Simulation summary

With DFT-r2SCAN, we obtain for tetragonal MgNaKTe2 in I-4m2 a ΔH_f of -1.11 eV/atom.